Relaxed structures from a DFT study of a Si vacancy near the interface of HfO2 on Si(001)

They can include metastable forms and reference structures, such as a clean host or a free molecule. Learned potentials proposed many of the starting structures, and made any amorphous part.

A periodic cell (H4Hf39O90Si103, charge +1, net moment 1 μB), relaxed in r2SCAN:
236
Lattice="10.8885 0 0 0 10.8885 0 -0.3885 -0.5417 31.6355" pbc="T T T"
O 1.293 9.31 0.209
O 1.198 4.231 0.355
Si 7.632 8.396 0.404
Si 0.141 10.454 0.422
Si 5.31 10.686 0.419
Si 2.387 3.118 0.561
Si 7.425 3.17 0.729
Si 5.856 4.991 0.746
Si 10.815 5.21 0.694
Si 2.232 8.152 0.871
Si 1.228 1.312 1.657
Si 6.473 1.347 1.819
Si 9.293 9.478 1.764
Si 9.28 3.994 1.938
Si 3.959 4.163 1.932
Si 3.89 9.451 1.879
Si 6.755 6.795 1.96
Si 0.877 6.766 2.21
Si 7.973 0.034 3.082
Si 10.716 2.57 3.128
Si 2.519 -0.011 3.156
Si 5.287 8.119 3.23
Si 5.187 2.68 3.266
Si 2.543 5.48 3.286
Si 8.095 5.436 3.366
Si 10.319 8.176 3.512
Si 9.347 1.298 4.538
Si 1.196 3.977 4.488
Si 1.111 9.525 4.539
Si 6.704 9.514 4.487
Si 3.865 1.296 4.589
Si 6.622 4.048 4.569
Si 3.913 6.809 4.624
Si 8.288 8.148 5.626
Si 5.308 -0.06 5.902
Si 10.727 0.009 5.936
Si 7.991 2.665 5.892
Si 5.305 5.434 5.928
Si 2.517 8.181 5.898
Si 2.559 2.694 5.962
Si 10.795 5.271 5.95
Si 6.815 6.821 7.096
Si 1.174 6.782 7.244
Si 3.93 9.492 7.248
Si 9.391 9.484 7.24
Si 1.2 1.349 7.292
Si 6.639 1.313 7.272
Si 9.342 4.023 7.253
Si 3.937 4.071 7.289
Si 5.365 8.125 8.521
Si 8.002 -0.06 8.622
Si 2.582 -0.03 8.609
Si 5.292 2.685 8.643
Si 10.748 2.702 8.644
Si 2.56 5.41 8.643
Si 8.034 5.447 8.575
Si 10.72 8.131 8.637
Si 6.676 4.093 9.938
Si 3.99 6.786 9.94
Si 3.903 1.327 9.992
Si 9.371 1.333 9.969
Si 1.194 4.06 10.021
Si 9.371 6.757 9.999
Si 1.233 9.497 9.962
Si 6.62 9.479 9.981
Si -0.114 -0.012 11.311
Si 8.034 2.747 11.306
Si 5.313 5.398 11.336
Si 2.612 8.148 11.31
Si 7.958 8.086 11.338
Si 5.247 -0.041 11.352
Si 2.558 2.678 11.38
Si 10.735 5.418 11.392
Si 6.601 1.426 12.597
Si 9.367 9.493 12.563
Si 3.954 4.037 12.701
Si 1.278 6.775 12.688
Si 1.203 1.322 12.771
Si 9.379 4.053 12.767
Si 6.631 6.728 12.778
Si 3.902 9.483 12.761
Si 8.002 0.043 13.794
Si -0.172 8.15 13.929
Si 5.289 2.693 14.111
Si 2.662 5.414 14.077
Si 5.232 8.082 14.123
Si 2.557 -0.035 14.17
Si -0.116 2.723 14.151
Si 8.004 5.365 14.179
Si 6.691 9.593 15.137
Si 9.252 1.318 15.29
Si 9.482 6.767 15.38
Si 1.131 9.42 15.415
Si 3.974 1.303 15.542
Si 1.322 4.091 15.495
Si 6.607 4.023 15.59
Si 3.934 6.724 15.623
Si 8.123 8.341 16.421
Si 1.992 7.616 16.645
Si 10.336 10.598 16.553
Si 5.559 -0.019 16.741
Si 0.342 5.862 16.703
Si 7.692 2.291 16.776
Si 2.916 2.957 16.877
Si 5.15 5.202 17.094
O 9.189 9.48 17.186
O 6.645 1.106 17.308
O 6.99 7.649 17.316
O 4.035 4.016 17.541
O 10.593 0.422 18.014
H 8.391 2.834 17.966
H 2.179 8.047 18.048
O 5.006 9.892 17.952
O -0.02 5.409 18.208
O 2.347 2.311 18.264
O 5.736 5.755 18.521
Hf 5.98 7.995 19.031
Hf 9.232 10.229 19.306
O 7.72 8.981 19.401
Hf 1.002 1.395 19.462
O 1.674 10.291 19.541
O 3.912 7.886 19.574
Hf 3.679 9.998 19.706
O 10.579 2.836 19.784
O 8.583 6.148 19.848
O 8.086 0.895 19.879
O 4.336 1.059 19.929
O 5.98 3.014 20.031
Hf 10.119 4.856 19.964
Hf 3.949 3.166 20.223
O 10.115 8.743 20.306
Hf 6.834 4.951 20.449
O 2.483 4.554 20.486
O 5.491 9.721 20.62
O 8.511 3.775 20.658
O 6.519 7.123 20.739
O 10.488 0.377 20.781
Hf 6.251 0.886 20.777
O 2.092 1.968 21.07
O 4.818 5.057 21.056
Hf 3.339 6.616 21.138
Hf 8.384 7.849 21.172
Hf 9.212 2.007 21.384
O 0.345 5.278 21.544
Hf 0.859 9.58 21.483
O 1.523 7.646 21.585
O 2.952 10.071 21.637
O 7.623 9.902 21.889
O 7.311 1.939 22.186
O 4.056 2.874 22.249
Hf 1.659 3.811 22.287
O 4.423 7.667 22.33
O 9.139 6.354 22.422
O 6.904 4.943 22.498
O 5.244 0.464 22.65
O -0.224 2.823 22.565
Hf 3.198 0.865 22.753
Hf 5.699 9.113 22.757
O 3.037 5.434 22.937
O 10.186 8.74 22.855
Hf 0.161 6.768 23.004
Hf 5.022 4.528 23.228
O 7.415 7.966 23.247
O 1.075 -0.243 23.271
O 9.223 0.772 23.407
O 2.039 2.261 23.687
Hf 8.622 9.758 23.722
Hf 7.84 6.013 24.022
Hf 0.21 1.482 24.1
Hf 6.789 1.492 24.099
O 0.863 5.042 24.066
O 5.998 3.253 24.416
O 1.636 7.732 24.359
O 6.677 10.358 24.445
O 3.301 -0.256 24.503
O 5.729 5.993 24.52
O 9.937 6.659 24.847
O 4.97 8.59 24.761
Hf 2.618 5.993 24.953
O 3.665 4.237 25.093
O 8.546 4.424 25.227
Hf 1.66 9.58 25.278
O 5.125 1.339 25.59
O 0.253 2.86 25.56
O 8.875 9.62 25.714
O 0.728 0.402 25.813
O 7.999 1.517 25.776
Hf 10.518 4.804 25.778
O 7.652 7.05 25.847
Hf 4.79 10.276 25.898
Hf 5.675 7.254 26.102
Hf 4.379 2.995 26.408
O 3.665 6.823 26.5
O 1.412 5.659 26.553
Hf 9.41 7.771 26.578
O 0.354 8.707 26.764
O 3.06 9.481 26.797
Hf 7.796 3.291 26.855
O 5.93 4.181 26.92
O 6.235 9.202 27.06
Hf 8.013 -0.134 27.316
Hf 0.477 1.825 27.381
O 2.513 2.697 27.362
O 9.773 3.383 27.377
O 9.891 5.991 27.523
O 4.49 0.334 27.943
O 9.821 0.491 27.889
O 7.087 1.699 28.023
Hf 2.331 6.672 28.123
O 6.13 6.728 28.121
O 8.889 8.894 28.225
O 1.43 0.213 28.58
O 3.676 5.305 28.715
Hf -0.07 9.709 28.704
O 4.736 2.964 28.828
O 7.825 4.325 28.764
Hf 3.128 9.925 28.816
Hf 5.857 4.892 28.903
Hf 10.083 4.631 29.037
O 1.652 8.456 29.033
O 0.526 2.979 29.119
O 6.937 -0.443 29.21
Hf 2.503 3.634 29.165
O 1.195 5.371 29.186
Hf 6.383 8.478 29.174
Hf 5.633 1.164 29.281
O 4.402 8.452 29.263
O 7.507 7.383 30.52
O 10.173 10.189 30.547
O 4.395 -0.039 30.651
O 2.754 2.464 30.771
O 5.406 4.941 30.846
H 7.276 2.314 30.887
O 9.77 5.145 30.942
H 2.389 6.719 31.441
O 6.067 9.013 31.623

A periodic cell (H4Hf39O90Si103, charge +1, net moment 1 μB), relaxed in r2SCAN:
236
Lattice="10.8885 0 0 0 10.8885 0 -0.3885 -0.5417 31.6355" pbc="T T T"
O 6.528 9.566 0.01
O 1.397 9.383 0.142
O 1.244 4.183 0.322
Si 7.709 8.408 0.418
Si 0.225 10.509 0.375
Si 5.41 10.725 0.443
Si 2.464 3.111 0.557
Si 0.005 5.198 0.673
Si 2.409 8.228 0.703
Si 7.553 3.221 0.807
Si 5.988 5.032 0.808
Si 1.302 1.325 1.657
Si 9.377 9.536 1.697
Si 6.573 1.377 1.844
Si 4.046 4.178 1.917
Si 3.983 9.481 1.874
Si 9.378 4.065 2.038
Si 1.111 6.785 2.002
Si 6.946 6.803 2.079
Si 8.044 0.024 3.098
Si 10.782 2.564 3.135
Si 2.597 0.015 3.151
Si 5.336 8.098 3.229
Si 10.622 8.23 3.207
Si 5.276 2.722 3.275
Si 2.594 5.465 3.255
Si 8.379 5.52 3.635
Si 9.371 1.316 4.545
Si 1.171 4.029 4.487
Si 1.174 9.549 4.505
Si 6.668 9.557 4.48
Si 3.89 1.369 4.582
Si 6.703 4.097 4.601
Si 3.921 6.813 4.613
Si 10.451 5.389 5.633
Si 5.257 -0.031 5.917
Si 10.716 -0.02 5.908
Si 7.981 2.646 5.921
Si 2.509 2.72 5.94
Si 5.264 5.41 5.932
Si 2.484 8.155 5.884
Si 7.897 8.284 5.991
Si 1.016 6.751 7.107
Si 9.331 4.047 7.217
Si 3.874 9.488 7.24
Si 1.164 1.345 7.273
Si 6.603 1.314 7.286
Si 3.882 4.064 7.29
Si 6.639 6.776 7.254
Si 9.376 9.511 7.288
Si 2.536 -0.024 8.602
Si 5.245 2.692 8.648
Si 10.701 2.718 8.61
Si 2.439 5.426 8.562
Si 8.003 5.416 8.597
Si 5.236 8.149 8.61
Si 10.688 8.103 8.623
Si 7.95 -0.037 8.659
Si 3.863 6.765 9.944
Si 1.191 9.488 9.948
Si 3.869 1.317 9.991
Si 9.346 1.355 9.97
Si 1.155 4.052 10
Si 6.632 4.081 9.954
Si 9.333 6.749 10.002
Si 6.581 9.476 10.006
Si 10.735 -0.014 11.3
Si 7.994 2.745 11.319
Si 5.247 5.398 11.322
Si 2.543 8.148 11.328
Si 7.924 8.078 11.345
Si 5.208 -0.038 11.367
Si 2.519 2.678 11.367
Si 10.702 5.406 11.386
Si 6.567 1.423 12.609
Si 9.333 9.493 12.561
Si 3.913 4.03 12.699
Si 1.226 6.766 12.701
Si 1.169 1.318 12.761
Si 9.345 4.053 12.771
Si 6.579 6.722 12.769
Si 3.86 9.476 12.764
Si 7.971 0.04 13.797
Si 10.673 8.148 13.935
Si -0.147 2.719 14.148
Si 5.253 2.696 14.112
Si 2.627 5.41 14.078
Si 5.196 8.08 14.125
Si 2.52 -0.034 14.168
Si 7.963 5.366 14.174
Si 6.662 9.589 15.137
Si 9.224 1.316 15.291
Si 9.443 6.764 15.383
Si 1.099 9.416 15.412
Si 3.944 1.3 15.541
Si 1.292 4.085 15.496
Si 6.575 4.022 15.589
Si 3.902 6.719 15.625
Si 8.095 8.341 16.424
Si 1.96 7.613 16.644
Si 10.311 10.598 16.553
Si 5.534 -0.019 16.738
Si 0.311 5.857 16.699
Si 7.664 2.291 16.774
Si 2.893 2.955 16.876
Si 5.127 5.201 17.098
O 9.162 9.481 17.186
O 6.617 1.107 17.307
O 6.962 7.65 17.319
O 4.013 4.013 17.546
O 10.578 0.417 18.014
H 8.362 2.837 17.963
H 2.146 8.042 18.048
O 4.986 9.892 17.95
O -0.04 5.403 18.207
O 2.331 2.305 18.263
O 5.718 5.75 18.523
Hf 5.966 7.994 19.038
Hf 9.221 10.225 19.308
O 7.712 8.974 19.402
Hf 0.991 1.391 19.462
O 1.665 10.287 19.537
O 3.899 7.886 19.572
Hf 3.67 9.997 19.702
O 10.569 2.832 19.785
O 8.573 6.143 19.846
O 8.079 0.893 19.882
O 4.327 1.058 19.932
O 5.974 3.01 20.029
Hf 10.11 4.851 19.966
Hf 3.942 3.164 20.217
O 10.108 8.738 20.303
Hf 6.828 4.947 20.449
O 2.48 4.554 20.484
O 5.485 9.718 20.615
O 8.504 3.771 20.662
O 6.512 7.119 20.744
O 10.481 0.371 20.783
Hf 6.244 0.887 20.777
O 2.087 1.969 21.064
O 4.814 5.055 21.057
Hf 3.332 6.614 21.135
Hf 8.38 7.843 21.171
Hf 9.207 2.003 21.387
O 0.342 5.273 21.542
Hf 0.853 9.575 21.479
O 1.517 7.642 21.579
O 2.943 10.068 21.632
O 7.62 9.894 21.887
O 7.305 1.938 22.19
O 4.055 2.873 22.245
Hf 1.658 3.807 22.285
O 4.416 7.667 22.329
O 9.137 6.347 22.419
O 6.901 4.934 22.5
O 5.244 0.46 22.644
O -0.224 2.82 22.565
Hf 3.201 0.861 22.745
Hf 5.698 9.106 22.754
O 3.035 5.436 22.932
O 10.184 8.734 22.852
Hf 0.159 6.762 23
Hf 5.015 4.531 23.224
O 7.416 7.961 23.248
O 1.075 -0.253 23.273
O 9.225 0.768 23.402
O 2.041 2.254 23.68
Hf 8.623 9.754 23.718
Hf 7.839 6.006 24.022
Hf 0.213 1.477 24.097
Hf 6.789 1.492 24.104
O 0.868 5.041 24.063
O 5.977 3.251 24.433
O 1.643 7.73 24.35
O 6.676 10.358 24.441
O 3.319 -0.266 24.49
O 5.733 5.987 24.524
O 9.942 6.655 24.843
O 4.983 8.574 24.764
Hf 2.621 5.998 24.951
O 3.662 4.239 25.074
O 8.552 4.418 25.223
Hf 1.675 9.58 25.262
O 5.136 1.329 25.589
O 0.269 2.86 25.553
O 8.874 9.615 25.708
O 0.753 0.403 25.805
O 8.004 1.521 25.771
Hf 10.524 4.801 25.774
O 7.66 7.038 25.851
Hf 4.812 10.266 25.89
Hf 5.686 7.243 26.116
Hf 4.412 3.01 26.375
O 3.675 6.805 26.51
O 1.422 5.649 26.554
Hf 9.42 7.768 26.573
O 0.362 8.711 26.739
O 3.082 9.474 26.787
Hf 7.806 3.296 26.864
O 5.941 4.193 26.933
O 6.249 9.197 27.062
Hf 8.03 -0.13 27.314
Hf 0.507 1.827 27.369
O 2.559 2.706 27.357
O 9.788 3.377 27.37
O 9.905 5.989 27.52
O 4.511 0.338 27.943
O 9.846 0.494 27.863
O 7.113 1.702 28.024
Hf 2.341 6.651 28.129
O 6.143 6.728 28.14
O 8.912 8.895 28.222
O 1.462 0.214 28.556
Hf -0.045 9.716 28.673
O 7.845 4.324 28.762
O 3.699 5.309 28.761
Hf 3.15 9.916 28.792
O 4.78 2.978 28.876
Hf 5.878 4.895 28.943
Hf 10.1 4.616 29.029
O 1.675 8.448 28.998
O 0.556 2.969 29.103
O 6.971 -0.441 29.204
Hf 2.533 3.621 29.169
O 1.208 5.36 29.194
Hf 6.422 8.479 29.188
Hf 5.649 1.161 29.279
O 4.444 8.485 29.292
O 7.55 7.382 30.531
O 10.23 10.236 30.509
O 4.481 -0.006 30.683
O 2.802 2.433 30.755
O 5.53 4.998 30.908
O 9.776 5.078 30.94
H 7.485 2.394 30.984
H 2.636 6.939 31.206

A periodic cell (H4Hf39O90Si103, charge +2), relaxed in r2SCAN:
236
Lattice="10.8885 0 0 0 10.8885 0 -0.3885 -0.5417 31.6355" pbc="T T T"
O 1.502 9.453 0.128
O 6.641 9.693 0.124
O 1.256 4.187 0.34
Si 7.724 8.452 0.412
Si 0.282 10.516 0.365
Si 2.473 3.107 0.558
Si 5.569 10.876 0.563
Si 0.03 5.224 0.657
Si 2.538 8.311 0.672
Si 6.013 5.02 0.785
Si 7.658 3.284 0.888
Si 1.292 1.357 1.69
Si 9.415 9.522 1.736
Si 4.095 4.149 1.912
Si 1.235 6.793 1.934
Si 4.057 9.582 1.885
Si 6.72 1.452 1.984
Si 6.888 6.857 2.018
Si 9.434 4.194 2.135
Si 10.819 8.288 3.097
Si 2.616 0.043 3.164
Si 8.141 0.029 3.185
Si 10.809 2.629 3.189
Si 2.683 5.481 3.247
Si 5.357 8.16 3.236
Si 5.336 2.762 3.337
Si 8.3 5.699 3.603
Si 1.269 4.055 4.506
Si 6.739 9.541 4.516
Si 9.449 1.343 4.604
Si 3.94 1.378 4.612
Si 3.982 6.838 4.624
Si 1.236 9.562 4.573
Si 6.744 4.171 4.652
Si 10.71 5.375 5.841
Si 5.327 -0.027 5.932
Si 8.043 2.693 5.937
Si 7.992 8.147 5.921
Si 2.568 8.168 5.924
Si 10.761 -0.018 5.961
Si 2.572 2.722 5.981
Si 5.298 5.444 5.983
Si 1.156 6.788 7.225
Si 6.663 1.338 7.293
Si 1.217 1.35 7.308
Si 3.937 4.068 7.326
Si 9.386 4.067 7.266
Si 6.679 6.792 7.298
Si 3.945 9.512 7.272
Si 9.406 9.457 7.27
Si 8.002 -0.054 8.646
Si 2.592 -0.015 8.634
Si 2.533 5.42 8.645
Si 8.047 5.432 8.634
Si 5.288 8.162 8.646
Si 5.303 2.693 8.674
Si 10.755 2.715 8.651
Si 10.736 8.121 8.666
Si 3.914 1.33 10.017
Si 9.38 1.343 9.979
Si 1.197 4.058 10.038
Si 6.68 4.085 9.981
Si 3.931 6.782 9.996
Si 9.377 6.761 10.033
Si 1.236 9.506 9.979
Si 6.626 9.496 10.026
Si -0.115 -0.006 11.323
Si 8.032 2.736 11.335
Si 5.245 -0.031 11.39
Si 2.56 2.68 11.399
Si 5.3 5.4 11.357
Si 10.735 5.412 11.415
Si 7.96 8.089 11.367
Si 2.579 8.154 11.356
Si 6.595 1.43 12.628
Si 9.366 9.502 12.579
Si 3.949 4.038 12.722
Si 1.258 6.772 12.722
Si 1.2 1.325 12.784
Si 9.375 4.049 12.786
Si 6.619 6.729 12.793
Si 3.892 9.484 12.783
Si 7.994 0.042 13.81
Si 10.698 8.151 13.949
Si 5.279 2.697 14.133
Si 2.653 5.413 14.096
Si 5.22 8.079 14.14
Si 2.545 -0.033 14.185
Si -0.123 2.72 14.166
Si 7.99 5.359 14.19
Si 6.677 9.592 15.143
Si 9.239 1.32 15.3
Si 9.462 6.765 15.388
Si 1.121 9.418 15.424
Si 1.31 4.088 15.505
Si 3.961 1.304 15.552
Si 6.597 4.022 15.607
Si 3.921 6.724 15.639
Si 8.099 8.332 16.427
Si 10.317 10.593 16.549
Si 5.543 -0.022 16.744
Si 0.326 5.862 16.702
Si 1.976 7.614 16.653
Si 7.678 2.286 16.792
Si 2.901 2.955 16.887
Si 5.135 5.198 17.101
O 9.17 9.473 17.18
O 6.629 1.099 17.315
O 6.959 7.64 17.312
O 4.019 4.014 17.553
O 4.979 9.883 17.943
O 10.566 0.422 18.006
H 8.378 2.827 17.982
H 2.149 8.046 18.057
O -0.04 5.404 18.203
O 2.338 2.309 18.275
O 5.72 5.75 18.527
Hf 5.949 7.987 19.029
Hf 9.205 10.219 19.289
Hf 0.97 1.384 19.449
O 7.691 8.973 19.391
O 1.637 10.275 19.518
O 3.877 7.866 19.556
Hf 3.64 9.977 19.685
O 10.548 2.825 19.769
O 8.546 6.142 19.826
O 8.056 0.881 19.864
O 4.299 1.038 19.923
Hf 10.079 4.845 19.944
O 5.945 3 19.999
Hf 3.917 3.148 20.191
O 10.089 8.725 20.275
Hf 6.797 4.94 20.427
O 2.447 4.533 20.467
O 8.472 3.763 20.633
O 5.453 9.697 20.598
O 6.488 7.122 20.745
O 10.458 0.363 20.768
Hf 6.218 0.866 20.754
O 4.781 5.04 21.035
O 2.06 1.95 21.056
Hf 3.295 6.588 21.11
Hf 8.363 7.833 21.153
Hf 9.173 1.997 21.36
O 0.308 5.259 21.521
Hf 0.821 9.555 21.452
O 1.48 7.623 21.563
O 2.909 10.056 21.616
O 7.575 9.889 21.876
O 7.27 1.934 22.155
O 4.038 2.848 22.226
Hf 1.619 3.787 22.261
O 4.372 7.645 22.303
O 9.093 6.325 22.399
O -0.261 2.805 22.545
O 6.863 4.926 22.477
O 5.22 0.441 22.627
Hf 3.181 0.857 22.714
Hf 5.66 9.075 22.721
O 10.126 8.711 22.816
O 3 5.404 22.913
Hf 0.115 6.742 22.978
Hf 4.987 4.501 23.206
O 7.381 7.953 23.245
O 1.015 -0.3 23.267
O 9.176 0.758 23.382
O 2.002 2.228 23.657
Hf 8.582 9.741 23.695
O 0.819 5.017 24.036
Hf 7.784 5.997 23.997
Hf 0.172 1.456 24.069
Hf 6.756 1.486 24.064
O 1.593 7.693 24.331
O 6 3.255 24.409
O 6.622 10.351 24.449
O 3.266 -0.278 24.462
O 5.669 5.979 24.494
O 4.934 8.552 24.727
O 9.886 6.641 24.821
Hf 2.579 5.952 24.918
O 3.624 4.194 25.064
O 8.504 4.406 25.18
Hf 1.612 9.561 25.195
O 5.081 1.34 25.55
O 0.205 2.834 25.526
O 7.968 1.511 25.74
Hf 10.462 4.773 25.738
O 8.822 9.591 25.685
O 0.701 0.381 25.786
Hf 4.792 10.262 25.82
O 7.592 6.996 25.859
Hf 5.613 7.224 26.092
Hf 4.334 2.977 26.401
O 1.363 5.581 26.514
O 3.608 6.761 26.497
Hf 9.357 7.742 26.544
O 0.301 8.695 26.716
O 3.049 9.401 26.703
Hf 7.727 3.303 26.806
O 5.865 4.211 26.898
O 6.181 9.184 27.033
Hf 7.974 -0.112 27.259
Hf 0.432 1.808 27.34
O 2.46 2.681 27.343
O 9.712 3.353 27.338
O 9.862 5.966 27.497
O 4.422 0.335 27.903
O 9.788 0.46 27.855
O 7.061 1.727 27.978
Hf 2.219 6.579 28.079
O 6.008 6.755 28.15
O 8.848 8.862 28.204
O 1.393 0.173 28.534
Hf -0.126 9.677 28.643
Hf 3.051 9.86 28.631
O 7.776 4.347 28.719
O 4.688 2.973 28.789
O 3.602 5.294 28.77
Hf 5.794 4.894 28.894
O 1.622 8.383 28.946
Hf 10 4.581 29.003
O 6.946 -0.413 29.131
O 0.464 2.929 29.095
Hf 6.402 8.517 29.145
Hf 5.584 1.159 29.226
Hf 2.441 3.589 29.157
O 1.114 5.312 29.182
O 4.467 8.708 29.438
O 7.51 7.431 30.525
O 10.199 10.17 30.526
O 2.757 2.41 30.739
O 4.732 0.285 30.884
O 5.514 4.921 30.874
O 9.748 5.046 30.941
H 7.678 2.424 31.106
H 2.739 7.005 31.176

A periodic cell (H4Hf39O90Si103, charge +2), relaxed in r2SCAN:
236
Lattice="10.8885 0 0 0 10.8885 0 -0.3885 -0.5417 31.6355" pbc="T T T"
O 1.51 9.438 0.128
O 6.641 9.667 0.12
O 1.278 4.187 0.329
Si 7.739 8.438 0.415
Si 0.295 10.509 0.362
Si 2.49 3.102 0.554
Si 5.567 10.85 0.559
Si 0.038 5.208 0.652
Si 2.538 8.291 0.672
Si 6.032 5.019 0.794
Si 7.649 3.257 0.863
Si 1.316 1.343 1.682
Si 9.42 9.525 1.733
Si 4.103 4.152 1.911
Si 1.23 6.782 1.937
Si 4.067 9.55 1.887
Si 6.712 1.436 1.976
Si 6.945 6.833 2.049
Si 9.443 4.137 2.099
Si 10.824 8.291 3.091
Si 2.631 0.028 3.159
Si 8.142 0.029 3.182
Si 10.824 2.602 3.175
Si 2.679 5.471 3.247
Si 5.378 8.134 3.24
Si 5.338 2.757 3.332
Si 8.381 5.625 3.619
Si 1.245 4.057 4.5
Si 6.726 9.555 4.513
Si 9.448 1.34 4.601
Si 3.932 1.384 4.607
Si 6.754 4.157 4.648
Si 3.979 6.832 4.621
Si 1.238 9.561 4.57
Si 10.597 5.407 5.731
Si 5.308 -0.022 5.933
Si 8.037 2.68 5.941
Si 2.555 8.159 5.919
Si 10.763 -0.013 5.957
Si 2.558 2.732 5.969
Si 5.302 5.44 5.972
Si 7.935 8.244 6.009
Si 9.378 4.075 7.248
Si 1.101 6.776 7.174
Si 6.647 1.337 7.295
Si 1.212 1.359 7.305
Si 3.926 4.074 7.316
Si 6.663 6.793 7.306
Si 3.928 9.509 7.268
Si 9.409 9.496 7.302
Si 2.581 -0.012 8.63
Si 10.743 2.728 8.637
Si 2.499 5.43 8.611
Si 8.041 5.43 8.629
Si 5.269 8.167 8.65
Si 7.985 -0.032 8.665
Si 5.288 2.7 8.669
Si 10.728 8.117 8.659
Si 3.906 1.331 10.014
Si 9.374 1.361 9.981
Si 1.189 4.063 10.028
Si 6.668 4.09 9.976
Si 3.904 6.78 9.983
Si 9.368 6.762 10.029
Si 1.227 9.505 9.973
Si 6.615 9.497 10.029
Si -0.125 -0.003 11.316
Si 8.021 2.747 11.336
Si 5.281 5.404 11.346
Si 5.235 -0.028 11.391
Si 2.549 2.684 11.391
Si 10.729 5.414 11.41
Si 7.952 8.089 11.365
Si 2.568 8.157 11.353
Si 6.588 1.435 12.626
Si 9.357 9.505 12.575
Si 3.938 4.04 12.717
Si 1.248 6.774 12.72
Si 1.191 1.327 12.778
Si 9.367 4.056 12.785
Si 6.605 6.731 12.787
Si 3.882 9.486 12.781
Si 7.987 0.045 13.809
Si 10.689 8.154 13.947
Si 5.27 2.701 14.13
Si 2.646 5.415 14.094
Si 5.211 8.082 14.138
Si 2.536 -0.03 14.182
Si -0.131 2.722 14.162
Si 7.979 5.365 14.187
Si 6.67 9.595 15.141
Si 9.232 1.323 15.299
Si 9.453 6.769 15.386
Si 1.112 9.421 15.422
Si 3.954 1.306 15.55
Si 1.303 4.09 15.502
Si 6.589 4.025 15.604
Si 3.914 6.726 15.637
Si 8.092 8.336 16.427
Si 10.311 10.595 16.549
Si 5.536 -0.019 16.743
Si 0.318 5.863 16.7
Si 1.968 7.616 16.652
Si 7.672 2.29 16.789
Si 2.895 2.958 16.885
Si 5.129 5.201 17.101
O 9.163 9.476 17.18
O 6.623 1.103 17.312
O 6.953 7.644 17.311
O 4.014 4.016 17.551
O 4.976 9.886 17.943
O 10.563 0.422 18.007
H 8.37 2.83 17.98
H 2.143 8.046 18.056
O -0.046 5.404 18.201
O 2.333 2.309 18.273
O 5.716 5.75 18.527
Hf 5.949 7.987 19.032
Hf 9.203 10.219 19.292
O 7.691 8.971 19.392
Hf 0.969 1.384 19.451
O 1.638 10.276 19.519
O 3.877 7.868 19.558
Hf 3.64 9.979 19.686
O 10.547 2.825 19.771
O 8.544 6.14 19.827
O 8.055 0.881 19.867
O 4.299 1.04 19.925
Hf 10.079 4.844 19.946
O 5.945 3 20.003
Hf 3.917 3.15 20.194
O 10.089 8.725 20.277
Hf 6.797 4.94 20.431
O 2.448 4.535 20.469
O 8.473 3.763 20.637
O 5.454 9.699 20.599
O 6.488 7.121 20.747
O 10.458 0.362 20.771
Hf 6.217 0.869 20.757
O 4.782 5.04 21.038
O 2.061 1.952 21.056
Hf 3.296 6.59 21.113
Hf 8.364 7.833 21.157
Hf 9.174 1.997 21.363
O 0.309 5.258 21.522
Hf 0.822 9.555 21.454
O 1.482 7.623 21.564
O 2.909 10.057 21.617
O 7.58 9.885 21.878
O 7.271 1.933 22.161
O 4.038 2.849 22.228
Hf 1.62 3.787 22.263
O 4.373 7.647 22.307
O 9.095 6.324 22.401
O -0.26 2.805 22.548
O 6.865 4.923 22.481
O 5.221 0.442 22.629
Hf 3.182 0.855 22.717
Hf 5.663 9.075 22.725
O 10.129 8.71 22.819
O 3.002 5.406 22.915
Hf 0.117 6.741 22.979
Hf 4.987 4.502 23.209
O 7.383 7.951 23.248
O 1.019 -0.3 23.269
O 9.179 0.757 23.385
O 2.004 2.228 23.658
Hf 8.585 9.74 23.698
O 0.822 5.017 24.038
Hf 7.787 5.995 24
Hf 0.175 1.455 24.073
Hf 6.758 1.485 24.071
O 1.596 7.694 24.332
O 5.991 3.251 24.416
O 6.625 10.35 24.448
O 3.273 -0.279 24.464
O 5.674 5.977 24.498
O 4.941 8.55 24.733
O 9.889 6.639 24.823
Hf 2.581 5.954 24.921
O 3.625 4.197 25.064
O 8.508 4.403 25.185
Hf 1.618 9.561 25.198
O 0.213 2.834 25.529
O 5.088 1.335 25.558
O 7.971 1.509 25.745
Hf 10.467 4.772 25.741
O 8.824 9.59 25.688
O 0.707 0.381 25.788
Hf 4.796 10.258 25.828
O 7.597 6.994 25.861
Hf 5.62 7.222 26.098
Hf 4.347 2.981 26.397
O 1.367 5.584 26.517
O 3.615 6.76 26.5
Hf 9.361 7.741 26.546
O 0.306 8.695 26.716
O 3.053 9.403 26.709
Hf 7.735 3.299 26.815
O 5.875 4.211 26.904
O 6.187 9.181 27.039
Hf 7.98 -0.115 27.266
Hf 0.442 1.807 27.343
O 2.474 2.681 27.345
O 9.721 3.351 27.341
O 9.867 5.964 27.498
O 4.432 0.331 27.912
O 9.795 0.46 27.857
O 7.068 1.722 27.984
Hf 2.23 6.578 28.084
O 6.02 6.751 28.154
O 8.855 8.861 28.206
O 1.402 0.172 28.536
Hf -0.116 9.675 28.641
Hf 3.061 9.859 28.64
O 7.784 4.341 28.726
O 4.702 2.973 28.801
O 3.613 5.292 28.775
Hf 5.803 4.892 28.905
O 1.629 8.382 28.947
Hf 10.011 4.58 29.004
O 6.952 -0.418 29.14
O 0.476 2.927 29.096
Hf 5.592 1.156 29.236
Hf 2.452 3.587 29.159
O 1.124 5.31 29.183
Hf 6.409 8.511 29.155
O 4.471 8.692 29.436
O 7.525 7.419 30.527
O 10.21 10.164 30.525
O 2.773 2.4 30.735
O 4.729 0.258 30.879
O 5.531 4.939 30.887
O 9.757 5.043 30.94
H 7.636 2.39 31.072
H 2.739 6.985 31.176
